Relaxed structures from a DFT study of SiH2I2 adsorbed on Si-terminated IrSi(011) (axes b < a < c) precovered with 7.6 Si per nm²

They can include metastable forms and reference structures, such as a clean host or a free molecule. Learned potentials proposed many of the starting structures, and made any amorphous part.

A slab (H2I2Ir48Si61), relaxed in rev-vdW-DF2 with the first 48 atoms held:
113
Lattice="13.176 0 0 -5.5698 11.9409 0 0 0 27.5" pbc="T T F"
Si 6.923 2.416 6
Si -0.296 2.818 6
Si 2.237 5.401 6
Si 8.194 5.803 6
Si -2.449 8.386 6
Si 3.507 8.788 6
Si 6.04 11.371 6
Si -1.179 11.774 6
Ir 0.398 0.6 6.788
Ir 4.62 2.107 6.788
Ir 8.888 3.585 6.788
Ir -0.066 5.092 6.788
Ir 4.201 6.571 6.788
Ir 8.423 8.078 6.788
Ir -0.485 9.556 6.788
Ir 3.737 11.063 6.788
Ir 6.696 0.194 7.05
Ir 10.963 1.672 7.05
Ir 2.009 3.179 7.05
Ir 6.277 4.657 7.05
Ir -2.677 6.164 7.05
Ir 1.59 7.643 7.05
Ir 5.812 9.15 7.05
Ir -3.096 10.628 7.05
Si 2.703 0.961 7.837
Si 8.66 1.364 7.837
Si 11.193 3.947 7.837
Si 3.973 4.349 7.837
Si 6.506 6.932 7.837
Si -0.713 7.334 7.837
Si 1.82 9.917 7.837
Si 7.777 10.319 7.837
Si 12.434 0.724 8.916
Si 5.215 1.126 8.916
Si 7.747 3.709 8.916
Si 0.528 4.111 8.916
Si 3.061 6.694 8.916
Si 9.018 7.096 8.916
Si -1.625 9.68 8.916
Si 4.331 10.082 8.916
Ir 10.131 0.415 9.704
Ir 1.222 1.894 9.704
Ir 5.444 3.401 9.704
Ir 9.712 4.879 9.704
Ir 0.758 6.386 9.704
Ir 5.025 7.864 9.704
Ir -3.929 9.371 9.704
Ir 0.339 10.849 9.704
Ir 7.533 1.518 9.957
Ir -1.381 2.981 10.029
Ir 2.847 4.5 9.953
Ir 7.111 5.968 10.029
Ir -1.839 7.488 9.954
Ir 2.423 8.954 10.023
Ir 6.651 10.474 9.955
Ir -2.263 11.938 10.028
Si 3.522 2.297 10.726
Si 9.515 2.639 10.731
Si -1.165 5.281 10.725
Si 4.831 5.625 10.723
Si 7.326 8.268 10.728
Si 0.14 8.615 10.727
Si 2.636 11.254 10.725
Si -4.543 11.596 10.728
Si 0.057 1.995 11.811
Si 6.029 2.49 11.833
Si 8.55 4.981 11.812
Si 1.341 5.462 11.825
Si 3.868 7.967 11.805
Si -3.342 8.462 11.833
Si -0.823 10.955 11.813
Si 5.143 11.447 11.831
Ir 2.054 3.216 12.549
Ir -2.626 6.202 12.542
Ir 5.86 9.187 12.544
Ir 6.741 0.233 12.558
Ir 8.313 2.732 12.831
Ir 3.629 5.713 12.817
Ir 1.591 7.67 12.835
Ir -1.057 8.706 12.835
Ir 7.425 11.684 12.824
Ir 4.084 1.22 12.87
Ir 10.966 1.701 12.889
Ir -0.599 4.201 12.872
Ir 6.284 4.687 12.884
Ir 7.894 7.187 12.871
Ir 3.205 10.174 12.861
Ir -3.094 10.658 12.884
Si 1.771 1 13.595
Si 10.265 3.991 13.598
Si 5.582 6.972 13.594
Si 0.902 9.949 13.6
Si 9.089 0.453 13.736
Si 4.406 3.443 13.737
Si -0.275 6.43 13.726
Si 8.207 9.412 13.735
Si 5.383 0.164 14.64
Si 0.71 3.135 14.642
Si 9.216 6.13 14.639
Si 4.501 9.097 14.634
Si 12.187 0.981 14.829
Si 7.502 3.98 14.832
Si 2.818 6.991 14.781
Si -1.86 9.963 14.825
Si 7.426 1.44 14.989
Si 2.738 4.439 14.975
Si -1.928 7.426 14.989
Si 6.534 10.386 14.983
I 1.446 9.47 17.161
H 1.359 6.256 17.65
I 4.501 6.912 18.213
Si 2.089 7.372 18.306
H 1.724 7.526 19.74

A slab (H2I2Ir48Si61), relaxed in rev-vdW-DF2 with the first 48 atoms held:
113
Lattice="13.176 0 0 -5.5698 11.9409 0 0 0 27.5" pbc="T T F"
Si 6.923 2.416 6
Si -0.296 2.818 6
Si 2.237 5.401 6
Si 8.194 5.803 6
Si -2.449 8.386 6
Si 3.507 8.788 6
Si 6.04 11.371 6
Si -1.179 11.774 6
Ir 0.398 0.6 6.788
Ir 4.62 2.107 6.788
Ir 8.888 3.585 6.788
Ir -0.066 5.092 6.788
Ir 4.201 6.571 6.788
Ir 8.423 8.078 6.788
Ir -0.485 9.556 6.788
Ir 3.737 11.063 6.788
Ir 6.696 0.194 7.05
Ir 10.963 1.672 7.05
Ir 2.009 3.179 7.05
Ir 6.277 4.657 7.05
Ir -2.677 6.164 7.05
Ir 1.59 7.643 7.05
Ir 5.812 9.15 7.05
Ir -3.096 10.628 7.05
Si 2.703 0.961 7.837
Si 8.66 1.364 7.837
Si 11.193 3.947 7.837
Si 3.973 4.349 7.837
Si 6.506 6.932 7.837
Si -0.713 7.334 7.837
Si 1.82 9.917 7.837
Si 7.777 10.319 7.837
Si 12.434 0.724 8.916
Si 5.215 1.126 8.916
Si 7.747 3.709 8.916
Si 0.528 4.111 8.916
Si 3.061 6.694 8.916
Si 9.018 7.096 8.916
Si -1.625 9.68 8.916
Si 4.331 10.082 8.916
Ir 10.131 0.415 9.704
Ir 1.222 1.894 9.704
Ir 5.444 3.401 9.704
Ir 9.712 4.879 9.704
Ir 0.758 6.386 9.704
Ir 5.025 7.864 9.704
Ir -3.929 9.371 9.704
Ir 0.339 10.849 9.704
Ir -1.84 7.487 9.949
Ir 7.534 1.517 9.953
Ir -1.381 2.981 10.027
Ir 2.847 4.503 9.952
Ir 7.108 5.967 10.026
Ir 2.421 8.95 10.029
Ir 6.65 10.473 9.952
Ir -2.266 11.935 10.03
Si 3.522 2.296 10.723
Si 9.514 2.64 10.726
Si -1.163 5.281 10.723
Si 4.827 5.626 10.726
Si 7.324 8.269 10.719
Si 0.139 8.609 10.731
Si 2.64 11.251 10.722
Si -4.547 11.595 10.733
Si 0.059 1.99 11.81
Si 6.026 2.483 11.829
Si 8.543 4.976 11.804
Si 1.338 5.473 11.831
Si 3.857 7.96 11.809
Si -3.347 8.457 11.829
Si -0.833 10.943 11.81
Si 5.145 11.438 11.829
Ir 6.739 0.223 12.532
Ir 2.056 3.213 12.535
Ir -2.632 6.194 12.533
Ir 5.856 9.183 12.539
Ir 8.312 2.728 12.828
Ir 3.62 5.714 12.823
Ir -1.067 8.698 12.831
Ir 7.428 11.687 12.836
Ir 4.085 1.21 12.867
Ir 10.963 1.693 12.871
Ir -0.601 4.196 12.867
Ir 6.273 4.682 12.868
Ir 7.884 7.182 12.855
Ir 1.587 7.667 12.891
Ir 3.199 10.164 12.865
Ir -3.098 10.652 12.89
Si 1.774 1.004 13.602
Si 10.265 3.979 13.585
Si 5.577 6.966 13.595
Si 0.887 9.956 13.595
Si 9.091 0.446 13.734
Si 4.404 3.436 13.73
Si -0.289 6.419 13.736
Si 8.201 9.402 13.733
Si 5.403 0.146 14.632
Si 0.719 3.132 14.634
Si 9.179 6.117 14.616
Si 4.51 9.096 14.632
Si 12.167 0.991 14.831
Si 7.521 4.011 14.806
Si 2.819 6.958 14.828
Si -1.882 9.937 14.835
Si 7.428 1.453 14.965
Si 2.743 4.426 14.979
Si -1.965 7.397 14.973
Si 6.534 10.39 14.98
I 10.378 3.319 17.261
I 7.753 6.516 17.853
H 7.242 3.311 18.115
Si 8.386 4.202 18.433
H 8.72 4.212 19.881

A slab (H2I2Ir48Si61), relaxed in rev-vdW-DF2 with the first 48 atoms held:
113
Lattice="13.176 0 0 -5.5698 11.9409 0 0 0 27.5" pbc="T T F"
Si 6.923 2.416 6
Si -0.296 2.818 6
Si 2.237 5.401 6
Si 8.194 5.803 6
Si -2.449 8.386 6
Si 3.507 8.788 6
Si 6.04 11.371 6
Si -1.179 11.774 6
Ir 0.398 0.6 6.788
Ir 4.62 2.107 6.788
Ir 8.888 3.585 6.788
Ir -0.066 5.092 6.788
Ir 4.201 6.571 6.788
Ir 8.423 8.078 6.788
Ir -0.485 9.556 6.788
Ir 3.737 11.063 6.788
Ir 6.696 0.194 7.05
Ir 10.963 1.672 7.05
Ir 2.009 3.179 7.05
Ir 6.277 4.657 7.05
Ir -2.677 6.164 7.05
Ir 1.59 7.643 7.05
Ir 5.812 9.15 7.05
Ir -3.096 10.628 7.05
Si 2.703 0.961 7.837
Si 8.66 1.364 7.837
Si 11.193 3.947 7.837
Si 3.973 4.349 7.837
Si 6.506 6.932 7.837
Si -0.713 7.334 7.837
Si 1.82 9.917 7.837
Si 7.777 10.319 7.837
Si 12.434 0.724 8.916
Si 5.215 1.126 8.916
Si 7.747 3.709 8.916
Si 0.528 4.111 8.916
Si 3.061 6.694 8.916
Si 9.018 7.096 8.916
Si -1.625 9.68 8.916
Si 4.331 10.082 8.916
Ir 10.131 0.415 9.704
Ir 1.222 1.894 9.704
Ir 5.444 3.401 9.704
Ir 9.712 4.879 9.704
Ir 0.758 6.386 9.704
Ir 5.025 7.864 9.704
Ir -3.929 9.371 9.704
Ir 0.339 10.849 9.704
Ir 7.533 1.517 9.956
Ir -1.382 2.98 10.028
Ir 2.847 4.502 9.951
Ir 7.11 5.967 10.029
Ir -1.838 7.488 9.952
Ir 2.422 8.952 10.026
Ir 6.65 10.473 9.955
Ir -2.264 11.937 10.025
Si 3.523 2.296 10.72
Si 9.514 2.638 10.731
Si -1.163 5.28 10.722
Si 4.83 5.625 10.721
Si 7.325 8.268 10.726
Si 0.14 8.613 10.73
Si 2.636 11.252 10.728
Si -4.545 11.596 10.728
Si 0.051 1.99 11.81
Si 6.027 2.485 11.83
Si 8.543 4.974 11.809
Si 1.337 5.466 11.827
Si 3.862 7.964 11.806
Si -3.344 8.457 11.83
Si -0.823 10.952 11.811
Si 5.14 11.444 11.832
Ir 2.05 3.209 12.529
Ir -2.633 6.197 12.525
Ir 5.856 9.182 12.546
Ir 6.739 0.231 12.556
Ir 8.31 2.731 12.83
Ir 3.624 5.708 12.813
Ir -1.058 8.706 12.836
Ir 7.422 11.684 12.825
Ir 4.08 1.216 12.864
Ir 10.962 1.699 12.89
Ir -0.602 4.199 12.868
Ir 6.278 4.682 12.882
Ir 7.891 7.181 12.867
Ir 1.592 7.666 12.858
Ir 3.201 10.17 12.867
Ir -3.099 10.655 12.871
Si 1.769 1.001 13.594
Si 10.264 3.989 13.598
Si 5.577 6.966 13.587
Si 0.897 9.948 13.605
Si 9.087 0.451 13.738
Si 4.398 3.439 13.727
Si -0.28 6.424 13.729
Si 8.205 9.407 13.73
Si 5.376 0.16 14.636
Si 0.719 3.138 14.633
Si 9.213 6.118 14.631
Si 4.504 9.1 14.639
Si 12.188 0.987 14.831
Si 7.493 3.974 14.83
Si 2.815 6.964 14.802
Si -1.883 9.966 14.823
Si 7.419 1.435 14.985
Si 2.739 4.432 14.978
Si -1.944 7.423 14.965
Si 6.54 10.389 14.98
I 1.173 9.401 17.123
I 0.102 5.586 18.08
H 3.05 6.95 18.167
Si 1.68 7.413 18.507
H 1.551 7.812 19.933

A slab (H2I2Ir48Si61), relaxed in rev-vdW-DF2 with the first 48 atoms held:
113
Lattice="13.176 0 0 -5.5698 11.9409 0 0 0 27.5" pbc="T T F"
Si 6.923 2.416 6
Si -0.296 2.818 6
Si 2.237 5.401 6
Si 8.194 5.803 6
Si -2.449 8.386 6
Si 3.507 8.788 6
Si 6.04 11.371 6
Si -1.179 11.774 6
Ir 0.398 0.6 6.788
Ir 4.62 2.107 6.788
Ir 8.888 3.585 6.788
Ir -0.066 5.092 6.788
Ir 4.201 6.571 6.788
Ir 8.423 8.078 6.788
Ir -0.485 9.556 6.788
Ir 3.737 11.063 6.788
Ir 6.696 0.194 7.05
Ir 10.963 1.672 7.05
Ir 2.009 3.179 7.05
Ir 6.277 4.657 7.05
Ir -2.677 6.164 7.05
Ir 1.59 7.643 7.05
Ir 5.812 9.15 7.05
Ir -3.096 10.628 7.05
Si 2.703 0.961 7.837
Si 8.66 1.364 7.837
Si 11.193 3.947 7.837
Si 3.973 4.349 7.837
Si 6.506 6.932 7.837
Si -0.713 7.334 7.837
Si 1.82 9.917 7.837
Si 7.777 10.319 7.837
Si 12.434 0.724 8.916
Si 5.215 1.126 8.916
Si 7.747 3.709 8.916
Si 0.528 4.111 8.916
Si 3.061 6.694 8.916
Si 9.018 7.096 8.916
Si -1.625 9.68 8.916
Si 4.331 10.082 8.916
Ir 10.131 0.415 9.704
Ir 1.222 1.894 9.704
Ir 5.444 3.401 9.704
Ir 9.712 4.879 9.704
Ir 0.758 6.386 9.704
Ir 5.025 7.864 9.704
Ir -3.929 9.371 9.704
Ir 0.339 10.849 9.704
Ir 7.533 1.517 9.957
Ir -1.382 2.98 10.028
Ir 2.847 4.502 9.951
Ir 7.109 5.967 10.029
Ir -1.838 7.488 9.952
Ir 2.422 8.952 10.026
Ir 6.65 10.473 9.955
Ir -2.264 11.936 10.026
Si 3.523 2.296 10.72
Si 9.514 2.638 10.731
Si -1.163 5.28 10.722
Si 4.83 5.625 10.722
Si 7.325 8.268 10.726
Si 0.14 8.613 10.73
Si 2.636 11.252 10.727
Si -4.545 11.596 10.728
Si 0.051 1.99 11.81
Si 6.027 2.485 11.83
Si 8.543 4.974 11.809
Si 1.337 5.466 11.827
Si 3.862 7.963 11.806
Si -3.344 8.457 11.83
Si -0.823 10.952 11.811
Si 5.14 11.444 11.832
Ir 2.05 3.209 12.529
Ir -2.633 6.197 12.526
Ir 5.856 9.183 12.546
Ir 6.739 0.23 12.556
Ir 8.31 2.731 12.83
Ir 3.624 5.709 12.814
Ir -1.058 8.706 12.836
Ir 7.422 11.684 12.825
Ir 4.08 1.216 12.864
Ir 10.963 1.699 12.89
Ir -0.602 4.199 12.868
Ir 6.278 4.682 12.882
Ir 7.891 7.181 12.867
Ir 1.592 7.666 12.858
Ir 3.201 10.17 12.867
Ir -3.099 10.655 12.871
Si 1.769 1.001 13.594
Si 10.264 3.989 13.598
Si 5.577 6.966 13.588
Si 0.897 9.948 13.604
Si 9.087 0.451 13.738
Si 4.398 3.439 13.727
Si -0.281 6.424 13.729
Si 8.205 9.407 13.73
Si 5.376 0.16 14.636
Si 0.719 3.137 14.633
Si 9.213 6.118 14.631
Si 4.504 9.1 14.639
Si 12.187 0.987 14.831
Si 7.494 3.974 14.83
Si 2.814 6.965 14.803
Si -1.882 9.966 14.823
Si 7.419 1.435 14.986
Si 2.738 4.432 14.978
Si -1.944 7.423 14.965
Si 6.54 10.389 14.98
I 1.174 9.405 17.127
I 0.102 5.59 18.081
H 3.053 6.95 18.153
Si 1.686 7.413 18.503
H 1.566 7.809 19.931

A slab (H2I2Ir48Si61), relaxed in rev-vdW-DF2 with the first 48 atoms held:
113
Lattice="13.176 0 0 -5.5698 11.9409 0 0 0 27.5" pbc="T T F"
Si 6.923 2.416 6
Si -0.296 2.818 6
Si 2.237 5.401 6
Si 8.194 5.803 6
Si -2.449 8.386 6
Si 3.507 8.788 6
Si 6.04 11.371 6
Si -1.179 11.774 6
Ir 0.398 0.6 6.788
Ir 4.62 2.107 6.788
Ir 8.888 3.585 6.788
Ir -0.066 5.092 6.788
Ir 4.201 6.571 6.788
Ir 8.423 8.078 6.788
Ir -0.485 9.556 6.788
Ir 3.737 11.063 6.788
Ir 6.696 0.194 7.05
Ir 10.963 1.672 7.05
Ir 2.009 3.179 7.05
Ir 6.277 4.657 7.05
Ir -2.677 6.164 7.05
Ir 1.59 7.643 7.05
Ir 5.812 9.15 7.05
Ir -3.096 10.628 7.05
Si 2.703 0.961 7.837
Si 8.66 1.364 7.837
Si 11.193 3.947 7.837
Si 3.973 4.349 7.837
Si 6.506 6.932 7.837
Si -0.713 7.334 7.837
Si 1.82 9.917 7.837
Si 7.777 10.319 7.837
Si 12.434 0.724 8.916
Si 5.215 1.126 8.916
Si 7.747 3.709 8.916
Si 0.528 4.111 8.916
Si 3.061 6.694 8.916
Si 9.018 7.096 8.916
Si -1.625 9.68 8.916
Si 4.331 10.082 8.916
Ir 10.131 0.415 9.704
Ir 1.222 1.894 9.704
Ir 5.444 3.401 9.704
Ir 9.712 4.879 9.704
Ir 0.758 6.386 9.704
Ir 5.025 7.864 9.704
Ir -3.929 9.371 9.704
Ir 0.339 10.849 9.704
Ir 7.534 1.518 9.954
Ir -1.38 2.983 10.022
Ir 2.847 4.503 9.955
Ir 7.11 5.967 10.028
Ir -1.84 7.488 9.957
Ir 2.421 8.951 10.028
Ir 6.65 10.47 9.953
Ir -2.263 11.938 10.029
Si 3.522 2.297 10.727
Si 9.512 2.644 10.726
Si -1.168 5.282 10.725
Si 4.829 5.625 10.728
Si 7.325 8.267 10.725
Si 0.142 8.61 10.731
Si 2.638 11.251 10.724
Si -4.542 11.595 10.722
Si 0.063 1.995 11.804
Si 6.03 2.489 11.832
Si 8.549 4.982 11.812
Si 1.338 5.475 11.831
Si 3.858 7.963 11.81
Si -3.345 8.458 11.832
Si -0.824 10.949 11.811
Si 5.143 11.43 11.824
Ir 6.745 0.23 12.54
Ir 2.055 3.215 12.544
Ir 5.856 9.184 12.547
Ir -2.634 6.201 12.557
Ir 10.963 1.697 12.833
Ir 8.315 2.733 12.834
Ir 3.62 5.712 12.823
Ir -1.061 8.701 12.831
Ir 7.431 11.681 12.815
Ir 4.09 1.214 12.87
Ir -0.6 4.201 12.862
Ir 6.277 4.686 12.882
Ir 7.886 7.188 12.868
Ir 1.592 7.67 12.889
Ir 3.203 10.169 12.871
Ir -3.091 10.655 12.883
Si 1.777 0.999 13.594
Si 10.273 3.977 13.6
Si 5.573 6.969 13.595
Si 0.891 9.959 13.598
Si 9.096 0.458 13.724
Si 4.402 3.439 13.734
Si -0.285 6.421 13.736
Si 8.208 9.411 13.736
Si 5.412 0.158 14.637
Si 0.696 3.124 14.635
Si 9.184 6.132 14.639
Si 4.512 9.103 14.64
Si 12.187 1.016 14.779
Si 7.511 3.992 14.823
Si 2.813 6.949 14.828
Si -1.872 9.948 14.831
Si 7.444 1.454 14.988
Si 2.73 4.413 14.982
Si -1.949 7.409 14.988
Si 6.539 10.406 14.973
I 10.777 3.467 17.154
H 10.64 0.247 17.579
I 0.595 0.86 18.246
Si 11.362 1.342 18.279
H 10.955 1.472 19.704
